Simulation summary

PBE gives the (110) surface of orthorhombic tridymite (SiO2) (C2221) (13.2 Å film) an electron affinity of 4.94 eV. Experiment gives SiO2 (phase not stated) an electron affinity of 0.9 eV.